Crystal  Symmetry  System  Functional  Remark  E_vac − E_CBM [eV]  observed
KNO3  R3m  (11-20) surface, 5.5 Å film  PBE  -  2.71  -
(110)-oriented chalcopyrite InAgSe2 surface  -  8.8 Å thick layer  HSE06  -  4.37  -
(11-20)-oriented InBP2 surface  R3m, no. 160  7.3 Å thick layer  LDA  -  4.69  -
(010)-oriented wurtzite-derived MgGeN2 surface  -  9.9 Å thick layer  PBEsol  -  3.36  -
BiScSSeTe  -  nanosheet  HSE06  doubtful  4.65  -
In6Se3Te2S  Cm, no. 8  nanosheet, number of layers: 2  PBE+D3(BJ)  doubtful  4.27  -
(11-20)-oriented Sn3SSeTe surface  P3m1, no. 156  4.2 Å thick layer  PBEsol  -  3.67  -
(010)-oriented AlGaLi2O4 surface  C2/m, no. 12  5.7 Å thick layer  PBE+D3  -  3.02  -
(110)-oriented Na2Se3 surface  Cmc21, no. 36  11.6 Å thick layer  PBEsol  -  3.87  -
(010)-oriented Ge2SiN4 surface  P21/m, no. 11  4.5 Å thick layer  HSE06@PBE  -  5.18  -
GaInSeTe  Cm, no. 8  nanosheet, number of layers: 2  optB88-vdW  -  4.52  -
(10-10)-oriented WZ AlAs surface  -  10.4 Å thick layer  PBEsol  -  3.90  AlAs (F-43m): electron affinity = 3.5 eV (300 K)